Calculated properties

Calculations on InAu2Sc2 [P4/mbm] with DFT-r2SCAN yield a C11 of 161 GPa, a C12 of 87.1 GPa, a C13 of 78.8 GPa, a C33 of 138 GPa, a C44 of 57.1 GPa and a C66 of 52.7 GPa.
With DFT-r2SCAN, we obtain for BiIrTi [F-43m] a C11 of 224 GPa, a C12 of 115 GPa and a C44 of 50.1 GPa.
With DFT-r2SCAN, we obtain for Zn4ScSr [P6/mmm] a C11 of 143 GPa, a C12 of 39.5 GPa, a C13 of 16.7 GPa, a C33 of 103 GPa and a C44 of 21.2 GPa.
Calculations on RhZr5 [C2/m] with DFT-r2SCAN yield a C44 of 43.0 GPa, a C55 of 46.8 GPa, a C66 of 41.1 GPa, a C15 of -4.3 GPa, a C25 of -9.2 GPa and a C35 of 16.9 GPa.
With DFT-r2SCAN, we obtain for Ca3Y4S8 [C2/m] a C11 of 162 GPa, a C12 of 22.9 GPa, a C13 of 23.7 GPa, a C22 of 159 GPa, a C23 of 24.0 GPa and a C33 of 156 GPa.
Calculations on Sn4Au2Cu [C2/m] with DFT-r2SCAN yield a C44 of 16.1 GPa, a C55 of 23.1 GPa, a C66 of 44.9 GPa, a C15 of 2.5 GPa, a C25 of -5.6 GPa and a C35 of 9.8 GPa.
With DFT-r2SCAN, we obtain for zircon-type scandium orthovanadate a C11 of 275 GPa, a C12 of 88.2 GPa, a C13 of 112 GPa, a C33 of 316 GPa, a C44 of 26.3 GPa and a C66 of 35.7 GPa.
With DFT-r2SCAN, we obtain for Y8Cu [P-62m] a C11 of 78.6 GPa, a C12 of 28.3 GPa, a C13 of 23.9 GPa, a C33 of 86.3 GPa and a C44 of 31.1 GPa.